| Crystal | Space group | Theory | Remark | net magnetic moment μ [Bohr magnetons per atom] |
|---|---|---|---|---|
| CaCuN | P42/mmc | r2SCAN | - | 0.00 |
| GaBiSe3 | C2/m | r2SCAN+rVV10 | - | 0.00 |
| NbZrYN3 | R3m | r2SCAN+rVV10 | - | 0.00 |
| BeMo3Hf3As2 | P-62m | PBEsol | - | 0.00 |
| AlTc3Th2 | P6_3/mmc | r2SCAN | - | 0.00 |
| Ba3CaIr2O9 | P-3m1 | r2SCAN | the magnetic order is undecided | 0.27 |
| BeCsF3 | Pm-3m | r2SCAN | - | 0.00 |
| CsAg3S2 | P-3m1 | r2SCAN+rVV10 | - | 0.00 |